First-principles data

Formula, Symmetry, Theory, Remark, E_form [eV atom⁻¹]
B3AlN2As2, Cm, r2SCAN, -, -0.26
TaWN, No. 129, optPBE-vdW, -, -0.78
AsSeBr, No. 160, r²SCAN+D3(BJ), -, -0.37
BaAu2TiTe4, I222, r2SCAN, -, -0.79
Zr4NiRu, I422, MACE-MPA-0 (machine-learned potential), -, -0.35
Ti4PAsBi2, No. 10, PET-OMat-S (machine-learned potential), -, -0.58
Cs4TlBr5, I4, PBEsol, -, -1.70
Sc3PdN, No. 140, r2SCAN, -, -1.26
Hf2GaN, No. 194, r²SCAN+SOC, -, -1.22
RuRh2Ag, No. 123, rev-vdW-DF2, -, 0.12
CsLuGaF7, Amm2, LDA, doubtful: it includes the strain energy of another functional's geometry, -3.40
Ba2ScRuO6, Fm-3m, PBEsol, not the ground state, -2.57
Lu2GaTe, R-3m, WC, -, -0.84
Sc2AuAl, No. 123, r2SCAN, -, -0.67
Pb2SnSSe2, No. 44, mBEEF, -, -0.46
Ga3Al5, No. 65, HSE06, doubtful: it relaxed to a cell whose proportions differ from the given one's by over 8%, 0.04
BaCuGe3, No. 107, SevenNet-0 (machine-learned potential), -, -0.38
Ti3IrGa5, No. 189, PET-OMat-S (machine-learned potential), -, -0.48
Sb4Se3, No. 62, LDA, -, -0.05
CaAgAs, No. 216, PBEsol, -, -0.60
HfPt2S2Se4, No. 12, LDA, -, -0.80
NaLi2KI4, No. 121, r2SCAN, -, -1.54
AgCu, P63/mmc, PET-OMat-S (machine-learned potential), -, 0.33
Pb2TeSe4S2, No. 5, rVV10, -, -0.14
CaPd7, Fm-3m, SG4, -, -0.23
Ta3Ru, Immm, rev-vdW-DF2, -, -0.26
TaPt2S5Te, Cm, BEEF-vdW, -, -0.45
Ge2N2O, No. 36, LDA, doubtful: it includes the strain energy of another functional's geometry, -0.79
In3SbP3As, No. 38, PBEsol, -, -0.03
YSc2GaN4, No. 65, PET-OMat-S (machine-learned potential), -, -1.37
Rb4H3I, No. 221, PBEsol, -, -0.43
Y2Rh3Cu, No. 166, PBEsol, -, -0.63